compound & space group & theory & surface energy [J/m2] \\
\hline
Fe$_{15}$Rh$_{8}$B$_{6}$(110) slab & Fm-3m, No. 225 & r2SCAN & 2.39 \\